Simulation summary

At the DFT-r2SCAN level, Hg_{Cd} in Cd2BeO3 (space group Cmc2_1) (1-in-16 replacement) shows a substitution energy of 1.92 eV.

At the DFT-r2SCAN level, Fe_{Ga} (site 1 of 2) in ordered In0.5Ga0.5P (space group P1) (1-in-8 replacement) shows a substitution energy of 1.51 eV.

According to DFT-HSE06, S_{Se} in Zr5Sb3Se (space group P6_3/mcm) (1-in-4 replacement) has a substitution energy of -0.97 eV.

According to BEEF-vdW, Cd substituting for In in Bi3InSe6 (space group Cmc21) (1 in 4) (remark: doubtful: it includes the strain energy of another functional's geometry) has a substitution energy of 0.81 eV.

According to BEEF-vdW, Zn_{Co} (11-fold site) in Co5MnGe3 (space group P6_3/mcm) (1-in-20 replacement) (remark: not the ground state; doubtful: it includes the strain energy of another functional's geometry) has a substitution energy of 0.94 eV.

According to DFT-r2SCAN, Na_{Zr} (next to 8 In and 4 Zr) in In3AuZr4 (space group P4/mmm) (1-in-16 replacement) has a substitution energy of 1.07 eV.

At the PET-OMat-S (machine-learned potential) level, In substituting for Ga in GaAl3P2Sb2 (space group Amm2) (1 in 4) shows a substitution energy of 0.24 eV.

At the rev-vdW-DF2 level, As_{Ge} (site 1 of 3) in Ni3PdSr2Ge4 (space group C222) (1-in-12 replacement) (remark: doubtful: it includes the strain energy of another functional's geometry) shows a substitution energy of -0.29 eV.